NaBeAs (P-6m2); PBEsol+D3(BJ); formation energy -0.34 eV/atom
Ba2Cu2CoO2Se2 (I4/mmm); PBEsol; lowest optical-branch frequency at the BZ center (negative for an imaginary mode) 61.07 cm^-1
SrMgBeN2 (I4mm); HSE12s; volume 14.4 Å³ per atom
ordered Mg0.5Zn0.5TlF3 (Fm-3m); LDA; formation energy -2.61 eV/atom